First-principles data

| Compound | Method | Signed vertical distance of Mo above the clean slab's top atoms [Å] | off-site displacement of Mo [Å] | Distance between Mo and the closest Cu atom [Å] | QTAIM charge of Mo [e] | Maximum relaxation distance of any host atom [Å] |
|---|---|---|---|---|---|---|
| Mo-doped Cu(111) (one substitutional dopant, site 4.1 Å below the surface) | rev-vdW-DF2 | -4.09 | 0.06 | 2.57 | 0.48 | 0.09 |